Formula & Space group & Functional & RI (long-wavelength limit) & Optical dielectric constant & n(589 nm) & Birefringence in the long-wavelength limit & Δn at 589 nm & Reciprocal dispersive power \\
\hline
monoclinic C13H9CoNO5 & C2/c & r²SCAN+rVV10 shifted to the HSE06 gap & 1.74 & 3.01 & 1.78 & 0.115 & 0.134 & 19 \\
Bi$_2$CaO$_4$ & C2/m & r²SCAN+rVV10 shifted to the HSE06 gap & 2.17 & 4.71 & 2.25 & 0.134 & 0.143 & 19 \\